1. In5GaSb6(100) slab (space group C2), d_slab = 13.7 Å: HISS+SOC (remark: doubtful: it includes the strain energy of another functional's geometry) surface energy σ 0.49 J m⁻²
2. CsCuS (space group Cmcm): optPBE-vdW calculated bandgap energy 1.77 eV
3. BaCoAuP (space group P4/nmm): DFT-LDA net spin moment 0.08 μB/atom
4. V8Cr (space group I4/mmm): HSE06 hybrid DFT calculated bandgap energy 0.00 eV